Calculated properties

| Formula | Theory | Remark | Work of separation [J/m²] |
|---|---|---|---|
| tetragonal NbAs (001) grown on cubic BAs (110) | r2SCAN+rVV10 | this method failed a lab check: work of separation | 1.40 |